According to r²SCAN, the (301) surface of intermetallic Ca$_3$Au$_3$In [Pnma] has a surface energy of 0.84 J m-2.